Computed values

Mg2Li (P63/mmc, No. 194) (-1% uniaxial deformation along [0001]) was studied in PBE, where its mean transverse normal strain equals 0.122 %.
Within PBE, In2Zn (I4/mcm, No. 140) (+1.6% uniaxial deformation along [001]) is found to have a mean transverse normal strain of -0.410 %.
Within PBEsol, Zr2CN (R-3m, No. 166) (-2.25% uniaxial deformation along [11-20]) is found to have a mean transverse normal strain of 0.512 %.
Sr3Nb2TiO9 (P-3m1) (+0.75% uniaxial strain along [0001]) was studied in PBEsol, where its mean transverse normal strain equals -0.234 %.
Cd2SrAs2 (P-3m1, No. 164) (+2% uniaxial deformation along [1-100]) was studied in PBEsol, where its mean transverse normal strain equals -0.499 %.
copper thiogallate (P4/mmm, No. 123) (-1.6% uniaxial deformation along [001]) was studied in PBE+D3(BJ), where its mean transverse normal strain equals 0.362 %.
ReSnS4 (P-6m2, No. 187) (+3% uniaxial deformation along [1-100]) was studied in PBE+D3(BJ), where its mean transverse normal strain equals -0.966 %.
Within r2SCAN, WTaN2 (P3m1, No. 156) (-2% uniaxial deformation along [0001]) is found to have a mean transverse normal strain of 1.036 %.